First-principles data

low-density amorphous InGaZnO₄ (5.24 g/cm³), O atom (bonded to 2 In and 2 Zn at 1.90 to 2.34 Å), defect-free, quenched sample 8 by r²SCAN (remark: such values missed their lab check; a learned potential made the glass) → ¹⁷O quadrupolar coupling constant C_Q -3.16 MHz, asymmetry ηQ of the quadrupole coupling tensor 0.50